Computed values

- Sr₂P (#166), (11-20) face, 11.1 Å thick film: DFT-PBEsol surface energy σ 0.6 J m-2
- WNb₂ (#139), (001) face, 14.6 Å thick film: HSE03 (remark: doubtful: it includes the strain energy of another functional's geometry) surface energy σ 2.6 J m-2
- Hf₂N (#58), (001) face, 6.4 Å thick film: SevenNet-0 (machine-learned potential) surface energy σ 1.7 J m-2
- Y₂Se₂Te (#71), (100) face, 8.4 Å thick film: DFT-r2SCAN surface energy σ 0.8 J m-2
- ordered Mg₀.₂Cd₀.₈O (#139), (110) face, 4.6 Å thick film: DFT-PBEsol surface energy σ 0.7 J m-2
- Ba2SrCa (F-43m), (110) surface, 13.3 Å film: PET-MAD-S 1.6 (machine-learned potential) surface energy σ 0.4 J m-2
- Au₂La₃As₄ (#12), (010) face, 8.4 Å thick film: DFT-HSE06 (remark: doubtful: it includes the strain energy of another functional's geometry) surface energy σ 0.9 J m-2
- PtCs₂F₄Cl₂ (#139), (100) face, 10.4 Å thick film: DFT-HSE06 surface energy σ 0.1 J m-2
- NiB (#141), (110) face, 5.2 Å thick film: MACE-MPA-0 (machine-learned potential) surface energy σ 1.9 J m-2
- ordered PbS₀.₆Te₀.₄ (#166), (010) face, 6.5 Å thick film: DFT-PBEsol surface energy σ 0.6 J m-2
- NiPt₂Fe₃ (#123), (101) face, 10.3 Å thick film: DFT-HSE06 (remark: doubtful: it includes the strain energy of another functional's geometry) surface energy σ 1.9 J m-2
- Ni₂Se₃ (#167), (0001) face, 7.8 Å thick film: DFT-HSE06 (remark: doubtful: it includes the strain energy of another functional's geometry) surface energy σ 0.1 J m-2